compound & space group & functional & bulk modulus B [GPa] \\
\hline
Tl2Cu2SnS4 & Ibam & r²SCAN+rVV10 & 42 \\
zinc-blende Ge$_{0.5}$Si$_{0.5}$ & - & r²SCAN+rVV10 & 86 \\
Ga$_3$PtSc$_4$ & Pmm2, no. 25 & r2SCAN meta-GGA & 92 \\
SnBa$_4$As$_4$ & P4$_2$/nmc, no. 137 & r²SCAN+rVV10 & 40 \\